First-principles data

Formula  Symmetry  Case  Method  Electronic DOS in a window of about ±0.2 eV centered on the Fermi energy [states/eV per atom]  E_strain [meV atom⁻¹]  Uniaxial normal stress (compression negative) [GPa]
delta′-NbN  P63/mmc  +1.6% uniaxial strain along [0001]  HSE12  0.106  5.662  10.66